First-principles data

[RPA@r2SCAN] cubic magnesium hexafluorosilicate in Fm-3m, No. 225: formation enthalpy = -3.6 eV per atom
[DFT-r2SCAN] Ti3W5 in Im-3m: volumetric mass density = 13.90 g cm⁻³, mean NN distance = 2.742 Å, a = 6.332 Å, average of the 8 shortest interatomic distances from the Ti site = 2.742 Å
[optPBE-vdW] orthorhombic HfNTiZr2 in Pmmm, No. 47: electronic DOS in a window of about ±0.4 eV centered on the Fermi energy = 0.965 states/eV per atom, mixing enthalpy with respect to P4/mmm Hf2Zr2N and P4/mmm Ti2Zr2N = -2.313 meV per atom
[DFT-r2SCAN] trigonal dititanium nitride in P-3m1, No. 164, +1.2% [11-20]/[1-100] shear strain: lowest optical-branch frequency at the BZ center (negative for an imaginary mode) = 197.2 1/cm
[PBEsol+D3(BJ)] monoclinic CN4Na4Si in C2/m, No. 12 (remark: doubtful: it includes the strain energy of another functional's geometry): formation enthalpy = -0.5 eV per atom
[evGW@r2SCAN] trigonal BrCl3Sb4Se4 in P3m1, No. 156, -3.6% strain applied along the [1-100] axis: calculated smallest direct gap = 1.713 eV
[DFT-r2SCAN] orthorhombic B2CrV in Amm2, No. 38 (remark: without LO-TO splitting): highest optical phonon frequency at Γ = 808 1/cm
[PET-OMAD-S (machine-learned potential)] trigonal Al5N6Sc in P3m1, No. 156: GH = 89.34 GPa, aggregate Young's modulus Y (VRH) = 230.4 GPa, c11 = 324.9 GPa, c12 = 122.2 GPa, c13 = 111.2 GPa, c33 = 302.7 GPa
[DFT-HSE06] rhombohedral CoNiO2 in R-3m, No. 166, +2.4% equibiaxial strain in (0001) (remark: without LO-TO splitting): highest optical phonon frequency at Γ = 772 1/cm
[r2SCAN+D3(BJ)] Ca2Hf3O8 in C2/m: calculated smallest direct gap = 4.885 eV
[MACE-MPA-0+D3(BJ) (machine-learned potential)] orthorhombic Al2GaN4Y in Pmm2, No. 25, +3.6% strain applied along the [010] axis: lowest optical-branch frequency at the BZ center (negative for an imaginary mode) = 111.4 1/cm
[HSEsol] SrCaSe4 in P2/c: volume per atom = 28 Å3/atom